Calculated properties

Crystal; Case; Functional; Remark; ¹⁷O quadrupole coupling constant (C_Q) [MHz]
amorphous In-Ga oxide (In:Ga = 1:2); "O atom (bonded to 3 Ga; 2.47 Å from the defect) at an O vacancy holding two H (charge +2; as one H on metal and a hydroxyl; the missing O was bonded to 2 Ga; nearest metals Ga at 1.8 Å, Ga at 2.0 Å, Ga at 2.7 Å, In at 3.3 Å and In at 3.5 Å)"; HSE06 on r2SCAN geometries; "such values missed their lab check; a learned potential made the glass"; 4.33